With r2SCAN+rVV10, we obtain for the reaction SiH2Cl2(g) → SiH2Cl* + Cl* (dissociative adsorption) at two neighbouring atoms of a step's edge (bare Si and bare Si) on otherwise H-passivated 4H-SiC(000-1) surface with bilayer-high steps (in-plane supercell area 2.62 nm²) (remark: a structure isn't fully relaxed; its electronic state is in doubt) a zero-point correction to ΔE_rxn, from the separated reactants to the product of 0.05 eV.
With r2SCAN+rVV10, we obtain for the reaction O-Hf(NEtMe)3* + OH → O-Hf(NEtMe)2(OH)* + NEtMe (ligand's substitution by a radical; following O-H* + Hf(NEtMe)4 → O-Hf(NEtMe)3* + HNEtMe; the grafted Hf is bonded to two O of the surface) on monoclinic HfO2(-111) with hydroxyl coverages of 2.3 OH/nm² (terminal) and 2.3 OH/nm² (bridging) (in-plane supercell area 1.31 nm²) a difference in zero-point energy between the separated products and the separated reactants (products minus reactants) of -0.01 eV.
Calculations on the reaction H* + H* → H2(g) (recombinative desorption) at two neighbouring top atoms (N-H and N-H) on AlN (000-1) face covered with adsorbed hydrogen (0.75 ML H coverage, 1.00 nm² surface cell) with r2SCAN+rVV10 yield a change in the reaction energy on including ZPE, with the products fully separated of -0.36 eV.
With r2SCAN+rVV10, we obtain for the etch step F2(g) → F (on a further Si) + F (on its neighbour Si), with the surface's Si-Si parted (the first reaction of F2 near the Si-Si dimer bond of (*Si)2(*SiH)SiH; doped with P; P in place of a subsurface Si, two bonds from the site) on Si(100)-(2×1), with one H on each dimer atom (1.18 nm² cell) (remark: the path was followed in a higher electronic state) a change in zero-point energy from the separated reactants to the product of 0.05 eV.
With r2SCAN+rVV10, we obtain for the etch step *MoF3 + *F → MoF4(g) (the Mo is an adatom, and takes F from the terrace) on Mo(110) + 0.9 F nm⁻² (terrace) (1.12 nm² slab cell) (remark: the open-shell product is less sure) a ZPE correction to the reaction energy with products fully separated of -0.03 eV.
Calculations on the reaction BCl2* → BCl* + Cl* (decomposition of an adsorbed fragment; the group's Cl moves to a surface Si atom that is two bonds from its site, and its B atom bonds to a surface Ge atom that is two bonds from its site) at the two atoms of one dimer (Si-BCl2 and Si-Cl) on otherwise clean 2×1 surface of fully strained Si0.5Ge0.5(001) on Si, in-plane strain −2.0% (in-plane supercell area 2.36 nm²) with r2SCAN+rVV10 (remark: a state with two lone dangling bonds may have a lower, spin-polarized form; one random arrangement of the alloy) yield a ΔE_ZPE of the reaction of -0.01 eV.
With r2SCAN+rVV10, we obtain for the etch step *WF2 + *F → WF3(g) (the W is an adatom, and takes F from the terrace) on W(110) + 0.9 F nm⁻² (terrace) (1.13 nm² slab cell) (remark: the open-shell product is less sure) a ZPE correction to the reaction energy with products fully separated of -0.03 eV.
With r2SCAN+rVV10, we obtain for the reaction Si-O + H2 → Si-H + H-O of one molecule with one Si-O bond in HfSiO4 glass (attack on Si bonded to 4 O, cleaving one typical 1.62 Å bond to O that bridges 2 Si at 133°) (remark: a learned potential made the glass; other bonds change too) a ZPE-corrected minus uncorrected reaction energy (both measured from the free gas and the empty glass) of 0.25 eV.
With r2SCAN+rVV10, we obtain for the etch step *AlF3 + HCl(g) → *AlF3-Cl + H (on 1 O) (HCl splitting its H-Cl bond) on fluorinated α-Al2O3(0001), with 15.3 bridging F per nm² (1.37 nm² slab cell) (remark: a surface atom is also pulled from its site; the reacting atom has left the lattice) a change in zero-point energy from the separated reactants to the product of 0.15 eV.
Calculations on the reaction Si-O + NH3 → Si-NH2 + H-O of one molecule with one Si-O bond in amorphous SiOₓ with x = 1.75 (modelled as Si40O70) (at one 1.61 Å bond picked as typical, with the attacked Si bonded to 4 O, and the leaving O to 2 Si at an angle of 142° to the bond) with r2SCAN+rVV10 (remark: the glass is a bond-switching model) yield a ZPE-corrected minus uncorrected reaction energy (both measured from the free gas and the empty glass) of 0.09 eV.
With r2SCAN+rVV10, we obtain for the ligand transfer F* + CCl4 → Cl* + CFCl3, which hands Cl to a top Zn atom (originally bonded to 4 F and 1 O) on fluorinated wurtzite ZnO(10-10) with 11.9 F/nm² (1.34 nm² slab cell) (remark: the product has a lower form; the surface is metastable, as it has a lower form) a reaction ZPE change, ΔZPE_rxn (separated products minus separated reactants) of 0.04 eV.
Calculations on the etch step *TiF2 + HF(g) → *TiF2-F + H (on 1 O) (HF splitting its H-F bond; once the site has reacted with 2 HF) on tetragonal SrTiO3(001) (clean, TiO2-terminated) (1.21 nm² slab cell) with r2SCAN+rVV10 (remark: other bonds change too; the product isn't quite the equation's; the reference surface relaxed to a lower form) yield a change in zero-point energy from the separated reactants to the product of 0.11 eV.
Calculations on the ligand transfer F* + Si(CH3)4 → CH3* + SiF(CH3)3, which hands CH3 to a top Al atom (originally bonded to 6 F) on (01-12) surface of α-AlF3 at its hexacoordinate site (1.92 nm² slab cell) with r2SCAN+rVV10 (remark: the product has a lower form) yield a reaction ZPE change, ΔZPE_rxn (separated products minus separated reactants) of 0.02 eV.
Calculations on the reaction Ta-O + H2 → Ta-H + H-O of one molecule with one Ta-O bond in Ta2O5 glass (attack on Ta bonded to 6 O, cleaving one typical 1.95 Å bond to O that bridges 2 Ta at 145°) with r2SCAN+rVV10 (remark: a learned potential made the glass; other bonds change too; reducing the cations instead may be far more favourable; the attacked bond doesn't fully break) yield a ZPE-corrected minus uncorrected reaction energy (both measured from the free gas and the empty glass) of 0.27 eV.
Calculations on the etch step (*N)2(*NH)Si(NH2) + HI(g) → (*N)2(*NH)SiI + NH3(g) (HI replacing NH2) on β-Si3N4(0001) with 6.0 NH2 and 6.0 NH per nm² (1.50 nm² cell) with r2SCAN+rVV10 yield a reaction ZPE change, ΔZPE_rxn (separated products minus separated reactants) of 0.07 eV.
With r2SCAN+rVV10, we obtain for the reaction Cl* + H* → HCl(g) (recombinative desorption) at the two atoms of one dimer (Si-Cl and Si-H) on Si(001)-(2×1):H with one Ga atom in the nearest like top-layer position not directly bonded to the reaction site, which is itself not part of the H coverage (Ga without H, 2.36 nm² supercell) a change in the reaction energy on including ZPE, with the products fully separated of -0.08 eV.